According to r2SCAN, a complex of Zr-site Hf and Zr-site Al in monoclinic ZrO2 (remark: the host may rearrange around Al_Zr–Hf_Zr(+1)) has a (1+/0) donor level above the valence band of 0.02 eV.

At the HSE06 level, Zr-site Al in 1T-ZrS2 (space group P-3m1, No. 164) shows a (1+/1−) transition level above the valence band of 0.38 eV and a (1+/1−) transition level below the conduction band of 1.33 eV.

According to r2SCAN with HSE06 band edges, S-site F in Y2OS2 (space group P2_1/c, No. 14) (site 4e at 0.18 0.63 0.58) has a (1+/0) donor level above the valence band of 3.48 eV and a (1+/0) donor level below the conduction band of 0.10 eV.

At the r2SCAN with HSE06 band edges level, O-site F in gamma-TaON (site 4i at 0.14 0 0.51) (remark: further charges may be stable) shows a (1+/0) donor level above the valence band of 3.36 eV and a (1+/0) donor level below the conduction band of 0.01 eV.

At the HSE06 level, a Cd vacancy in Cd2Cu2Ba2S5 (space group C2/m, No. 12) shows a (0/1−) acceptor level above the valence band of 0.40 eV, a (0/1−) acceptor level below the conduction band of 1.79 eV, a (1−/2−) double acceptor level above the valence band of 0.44 eV and a (1−/2−) double acceptor level below the conduction band of 1.75 eV.

At the HSE06 level, Si on Al's site in CuZn2AlTe4 (space group I-42m) shows a (1+/0) donor level above the valence band of 1.43 eV, a (1+/0) donor level below the conduction band of 0.83 eV, a (0/1−) acceptor level above the valence band of 1.52 eV and a (0/1−) acceptor level below the conduction band of 0.74 eV.

According to r2SCAN with HSE06 band edges, S vacancy in Li2CdSiS4 (space group Pmn21) (site 4b at 0.22 0.83 0.88) (remark: further charges may be stable) has a (2+/1+) double donor level above the valence band of 1.62 eV, a (2+/1+) double donor level below the conduction band of 2.24 eV, a (1+/0) donor level above the valence band of 1.67 eV, a (1+/0) donor level below the conduction band of 2.20 eV, a (0/1−) acceptor level above the valence band of 3.48 eV and a (0/1−) acceptor level below the conduction band of 0.39 eV.

At the HSE06 level, an interstitial H atom in PtP2S6 (space group C2, No. 5) shows a (1+/0) donor level above the valence band of 1.41 eV, a (1+/0) donor level below the conduction band of 0.50 eV, a (0/1−) acceptor level above the valence band of 1.67 eV and a (0/1−) acceptor level below the conduction band of 0.24 eV.

At the HSE06 level, Be-site Al in Be2SeS (space group I-42d, No. 122) (remark: further charges may be stable) shows a (1+/1−) transition level above the valence band of 3.58 eV and a (1+/1−) transition level below the conduction band of 0.12 eV.

At the DD-RSH-CAM level, O-site F in α-MgSO4 (site 8f at 0 0.25 0.06) shows a (1+/1−) transition level above the valence band of 5.80 eV and a (1+/1−) transition level below the conduction band of 4.90 eV.

According to r2SCAN+rVV10 with HSE06 band edges, F on S's site in Al4(P2S6)3 (space group C2) (site 4c at 0.08 0.02 0.76) (remark: further charges may be stable) has a (1+/1−) transition level above the valence band of 1.29 eV and a (1+/1−) transition level below the conduction band of 1.92 eV.

According to HSE06, Te-site N in ScSbTe3 (space group Pnma, No. 62) (site 4c at 0.49 0.25 0.62) has a (0/1−) acceptor level above the valence band of 0.01 eV and a (0/1−) acceptor level below the conduction band of 1.14 eV.